N substituting for O (site 2 of 2) in HfZrGe2O8 in I-4 (1 in 16) was studied in PBEsol, where its net spin moment of the cell equals 1 μB and its largest spin moment on one atom equals 0.520 μB.

Within r2SCAN+D4, a neutral cadmium vacancy (next to 3 S and 1 Te) in Cd2MgZnS3Te in Pm (supercell of 32 atoms) (remark: doubtful: the moment doesn't fit the electron count, so bands are partly filled on this k-mesh) is found to have a net spin moment of the cell of 1.616 μB and a largest spin moment on one atom of 0.363 μB.

Within PBE, P substituting for S (next to 4 Zn) in Cd2Zn3S3Se2 in Cm (1 in 9) (remark: doubtful) is found to have a net spin moment of the cell of 0.476 μB and a largest spin moment on one atom of 0.058 μB.

Neutral antimony on the aluminum site (next to 1 As and 3 Sb) in Al2AsSb in P3m1 (supercell of 36 atoms) was studied in PBEsol (remark: doubtful), where its net spin moment of the cell equals 0.226 μB and its largest spin moment on one atom equals 0.024 μB.

Within HSE06, a substitutional iodine impurity at the sulfur site (site 1 of 4) in aluminum monosulfide (AlS) in P6_3mc (1 of 24 replaced) (remark: doubtful) is found to have a net spin moment of the cell of 1 μB.

A neutral O vacancy (site 4 of 5) in SrTiGeO5 in P21/c (32-atom cell) was studied in PBEsol, where its net spin moment of the cell equals 1.945 μB and its largest spin moment on one atom equals 0.368 μB.

Within PBE+D3, a substitutional carbon impurity at the nitrogen site (next to 3 Ge and 1 Sn) in SnGe2N4 in Imma (1 of 16 replaced) is found to have a net spin moment of the cell of 1 μB and a largest spin moment on one atom of 0.500 μB.

Ru substituting for Ga (site 1 of 4) in InGa2AlAs4 in R3m (1 in 12) was studied in r2SCAN+D3(BJ), where its net spin moment of the cell equals 1 μB and its largest spin moment on one atom equals 0.548 μB.

Within PBE+D3, Ga substituting for Ge in GeSiO4 in I-4 (1 in 5) is found to have a net spin moment of the cell of 1 μB and a largest spin moment on one atom of 0.106 μB.

Se substituting for Cl in B2 KCl in Pm-3m (1 in 16) was studied in PBEsol, where its net spin moment of the cell equals 0.996 μB.

A neutral phosphorus vacancy (5-fold site) in silver diphosphide (AgP2) in P2_1/c (supercell of 24 atoms) was studied in PBE (remark: doubtful: the moment doesn't fit the electron count, so bands are partly filled on this k-mesh), where its net spin moment of the cell equals 0.587 μB and its largest spin moment on one atom equals 0.069 μB.

A neutral Bi vacancy in BiTeI in P3m1 (27-atom cell) was studied in r2SCAN+D3(BJ), where its net spin moment of the cell equals 3.002 μB and its largest spin moment on one atom equals 0.410 μB.

A neutral potassium vacancy in cesium potassium fluoride CsKF2 in P4/mmm (supercell of 32 atoms) was studied in vdW-DF2, where its net spin moment of the cell equals 1 μB and its largest spin moment on one atom equals 0.084 μB.

Within r2SCAN, a substitutional germanium impurity at the aluminum site (site 1 of 3) in Al3B5N8 in Cm (1 of 6 replaced) is found to have a net spin moment of the cell of 0.998 μB and a largest spin moment on one atom of 0.186 μB.

A substitutional nitrogen impurity at the oxygen site in zinc chromite (ZnCr2O4) in I4_1/amd (1 of 16 replaced) was studied in PBEsol, where its net spin moment of the cell equals 0.999 μB and its largest spin moment on one atom equals 2.973 μB.

Within PBEsol, Bi substituting for Te in MgTe in F-43m (1 in 16) is found to have a net spin moment of the cell of 0.997 μB and a largest spin moment on one atom of 0.195 μB.

Within PBEsol, a neutral sulfur vacancy in a sheet of titanium disulfide (TiS2) (supercell of 48 atoms) (remark: doubtful: the moment doesn't fit the electron count, so bands are partly filled on this k-mesh) is found to have a net spin moment of the cell of 0.970 μB and a largest spin moment on one atom of 0.060 μB.

Within PBE, a substitutional silicon impurity at the phosphorus site (next to 1 Ga and 3 In) in indium gallium aluminum phosphide In2Ga2AlP5 in R3m (5% Si doping) (remark: doubtful: the moment doesn't fit the electron count, so bands are partly filled on this k-mesh) is found to have a net spin moment of the cell of 0.556 μB and a largest spin moment on one atom of 0.080 μB.

Br substituting for I (next to 3 Mn) in PbMnI4 in R-3m (1 in 16) was studied in PBE+D3(BJ), where its net spin moment of the cell equals 20 μB and its largest spin moment on one atom equals 4.465 μB.

Within PBEsol, a neutral barium vacancy in barium titanate (BaTiO3) in Amm2 (-2.4% biaxial strain in the (001) plane, 30-atom supercell) (remark: doubtful: the moment doesn't fit the electron count, so bands are partly filled on this k-mesh) is found to have a net spin moment of the cell of 1.677 μB and a largest spin moment on one atom of 0.133 μB.

A substitutional sulfur impurity at the nitrogen site (next to 3 Al and 1 Sc) in yttrium scandium aluminum nitride YScAl4N6 in Cm (1 of 18 replaced) was studied in r2SCAN (remark: doubtful), where its net spin moment of the cell equals 0.335 μB and its largest spin moment on one atom equals 0.082 μB.

A substitutional silicon impurity at the gallium site in scandium gallium aluminum oxide ScGaAl2O6 in R3 (1 of 4 replaced) was studied in LDA (remark: doubtful), where its net spin moment of the cell equals 0.000 μB and its largest spin moment on one atom equals 0.000 μB.

A substitutional lead impurity at the aluminum site in gallium aluminum arsenide GaAlAs2 in Pmn2_1 (1 of 8 replaced) was studied in PBE (remark: doubtful), where its net spin moment of the cell equals 0.300 μB and its largest spin moment on one atom equals 0.026 μB.

A substitutional gallium impurity at the mercury site (next to 3 S and 1 Se) in Hg2Zn3S2Se3 in Cm (1 of 6 replaced) was studied in WC (remark: doubtful), where its net spin moment of the cell equals 0.001 μB and its largest spin moment on one atom equals 0.000 μB.